First-principles data

Q: What does DFT (PBEsol) give for BW$_2$ (I4/mcm) (ε_[100] = +4.5%, uniaxial)?
A: The frequency of the lowest Γ-point optical mode (negative values denote imaginary frequencies) is -76.75 1/cm.

Q: What does SevenNet-0 (machine-learned potential) give for SrCaLaTaO6 (Cm)?
A: The frequency of the lowest Γ-point optical mode (negative values denote imaginary frequencies) is 41.61 1/cm.

Task: estimate the SevenNet-l3i5 (machine-learned potential) result for GaLi$_3$ (Fm$\bar{3}$m).
Answer: frequency of the lowest Γ-point optical mode (negative values denote imaginary frequencies) 176.2 1/cm

Task: estimate the DFT (r2SCAN) result for CuMoF6 (R-3).
Answer: frequency of the lowest Γ-point optical mode (negative values denote imaginary frequencies) -423.1 1/cm

Q: What does rVV10 give for TiSnPtSe6 (P312) (remark: doubtful: it relaxed to a cell whose proportions differ from the given one's by over 8%)?
A: The frequency of the lowest Γ-point optical mode (negative values denote imaginary frequencies) is -63.76 1/cm.

Q: What does DFT (r2SCAN) give for Hf$_2$TaW$_3$ (P4/mmm) (same cell size and shape as TaNb$_2$W$_3$)?
A: The frequency of the lowest Γ-point optical mode (negative values denote imaginary frequencies) is 60.22 1/cm.

Task: estimate the hybrid DFT (HSE06) result for AgCu$_3$InMg (R3m).
Answer: frequency of the lowest Γ-point optical mode (negative values denote imaginary frequencies) 47.59 1/cm

Task: estimate the hybrid DFT (HSE06) result for HfPtS$_2$ (R$\bar{3}$m).
Answer: frequency of the lowest Γ-point optical mode (negative values denote imaginary frequencies) 56.86 1/cm